Calculated properties

compound & system & method & remark & E$_{sol}$(Sm), bixbyite Sm$_{2}$O$_{3}$ consumed, monoclinic HfO$_{2}$ released [eV per Sm] & E$_{vac}$ offset change vs. undoped film (dopant-side face − far face) [eV] \\
\hline
a free-standing (101) film of 6 cation layers cut from tetragonal (P42/nmc) Hf0.5Zr0.5O2 & indexed on a 3.6 × 3.6 × 5.2 Å cell, Hf and Zr in alternate planes, bare, doped with 2 Sm for Hf and 1 O vacancy per 45 Å² cell, dopants in the second cation layer & PBEsol on r²SCAN+rVV10 geometries & not checked against measurements & -0.716 & -1.15 \\